First-principles data

| Formula | Symmetry | System | Theory | Remark | Result | experiment |
|---|---|---|---|---|---|---|
| InB4N5 | Imm2 | - | DFT-PBEsol | - | mean electron mass 0.49 m_e | - |
| Cd2Cu3Ni3 | Pmmm, orthorhombic | - | DFT-PBEsol | - | elastic Debye temperature 355.2 K | - |
| LiCo2IO6 | R3 | -0.75% biaxial strain in the (10-10) plane | DFT-PBEsol | - | energy relative to the unstrained cell 0.926 meV/atom; mean in-plane stress, positive in tension -1.755 GPa | - |
| CoMn4V4 | I4/mmm, tetragonal | - | DFT-PBEsol | - | volume 11.4 Å³/atom | - |
| CoCu4Nb | F-43m, cubic | - | DFT-r2SCAN | - | lattice constant a 6.652 Å; density 9.162 g/cm³; mean distance to the nearest neighbour 2.479 Å; shortest distance from Nb to its first shell of neighbours 2.759 Å; longest distance from Nb to its first shell of neighbours 2.880 Å | - |
| ordered Hf0.5Ti0.5O2 | Cmmm, orthorhombic | - | SevenNet-0 (machine-learned potential) | - | volume 11.7 Å³/atom | - |
| yttrium disilicide | P6/mmm, hexagonal | applied [1-100]–[11-20] shear of +2.25% | DFT-HSE06 | - | density of states within about 0.2 eV of the Fermi level 0.515 states/eV per atom; mean Fermi velocity 7.480 10⁵ m/s | - |
| Cr2MoN4V | P-6m2, hexagonal | -2.25% biaxial (0001) strain at constant perpendicular cell length | DFT-r2SCAN | - | density of states within about 0.2 eV of the Fermi level 0.435 states/eV per atom; energy relative to the unstrained cell 23.57 meV/atom; mean in-plane stress, positive in tension -20.50 GPa | - |
| MnGeO2 | Cmc21 | +2% biaxial strain in the (010) plane | DFT-HSE06 | - | net moment 0.00 μB/atom | - |
| Ru4W | I4/m, tetragonal | - | OFR2 | - | density of states within about 0.2 eV of the Fermi level 1.023 states/eV per atom | - |
| BHf2Pt6 | Fm-3m, cubic | - | DFT (LDA) | doubtful: it includes the strain energy of another functional's geometry | energy of formation -0.75 eV/atom | - |
| C5CrMo2W2 | Amm2, orthorhombic | - | DFT-r2SCAN | - | lattice constant a 2.800 Å; lattice constant b 2.884 Å; lattice constant c 24.84 Å; density 11.12 g/cm³; mean distance to the nearest neighbour 2.160 Å; shortest distance from C to its first shell of neighbours 2.097 Å | - |
| YB2 | P6/mmm | on the lattice of NpB2 | AM05 | - | calculated band gap 0.00 eV | unstrained YB2 (P6/mmm): band gap 0 eV (metallic, no gap) |
| VRuCoAl | P4mm | - | DFT-r2SCAN | - | density 7.850 g/cm³; mean distance to the nearest neighbour 2.513 Å; lattice constant a 2.954 Å; lattice constant c 5.767 Å; mean distance from the Al site to its 14 nearest neighbours 2.718 Å | - |
| AgCa2Pd3Sn4 | P-4m2, tetragonal | lattice parameters set to Ca2Pd3AgGa4 values | DFT-r2SCAN | - | mean distance to the nearest neighbour 2.652 Å; mean distance from the Sn site to its first shell of neighbours 2.564 Å | - |
| CoGeMn | P-62m, hexagonal | - | DFT-r2SCAN | doubtful: it relaxed to a cell whose proportions differ from the given one's by over 8% | density of states within about 0.2 eV of the Fermi level 0.260 states/eV per atom; spin polarisation near the Fermi level 38.75 %; shear modulus (Hill average) 57.58 GPa; Young's modulus (Hill average) 151.9 GPa; elastic constant C11 228.2 GPa; elastic constant C12 92.73 GPa | - |
| ordered Ta0.5Nb0.5 | Pmm2, orthorhombic | - | PET-OMat-S (machine-learned potential) | - | energy of formation 0.00 eV/atom | - |
| Ge2Ni3Ti | P63/mmc, hexagonal | - | DFT-r2SCAN | - | lattice constant a 4.005 Å; lattice constant c 10.86 Å; density 8.129 g/cm³; mean distance to the nearest neighbour 2.425 Å | - |
| seifertite (SiO2) | Pbcn | - | DD-RSH-CAM | - | calculated band gap 10.07 eV | SiO2 (quartz, P3121): band gap 9.0 eV (approximate) |
| CuSbSr | P4/nmm, tetragonal | lattice parameters set to SrCuBi values | DFT-HSE06 | - | calculated band gap 0.00 eV | - |
| CaSb | P63/mmc | +1.5% biaxial strain in the (0001) plane | LAK | doubtful: the k-mesh, or the interpolation on it, may be too coarse | volume 34.7 Å³/atom | - |
| Al4Co8Nb3W | Pm-3m, cubic | - | DFT-r2SCAN | doubtful: it includes the strain energy of another functional's geometry | energy of formation -0.43 eV/atom | - |
| CoIn3Ni4 | P4/mmm, tetragonal | - | DFT-PBEsol | - | net moment 0.26 μB/atom | - |
| LiCrO2 | C2/m | -0.75% biaxial strain in the (001) plane | rigid-ion Morse (force field) | doubtful: it relaxed to a cell whose proportions differ from the given one's by over 8% | energy relative to the unstrained cell 1.285 meV/atom; mean in-plane stress, positive in tension -3.156 GPa | - |